First-principles data

Pb3Ba (0001) [R-3m], film 5.7 angstroms in thickness by DFT (PBEsol) → work function Φ 2.74 eV
LuPtAl [Pnma], (100) surface, 10.0 Å film by DFT (r2SCAN) → work function Φ 2.98 eV
Rh2Mg2Sr (100) [P4/mbm], film 7.8 angstroms in thickness by optB88-vdW → work function Φ 3.37 eV
InZn3Ca2 (010) [Cm], film 4.5 angstroms in thickness by DFT (r2SCAN) → work function Φ 3.26 eV
Zn2Ca2Sr (100) [I4/mmm], film 4.9 angstroms in thickness by r2SCAN+SOC → work function Φ 2.27 eV
Ga2IrSc (110) [Cmcm], film 11.5 angstroms in thickness by hybrid DFT (HSE06) → work function Φ 3.56 eV
Zr3CoBi [P21/m], (010) surface, 7.9 Å film by DFT (PBEsol) → work function Φ 3.70 eV
CrB-type YGe [Cmcm], (110) surface, 11.8 Å film by HSE12s+SOC → work function Φ 2.40 eV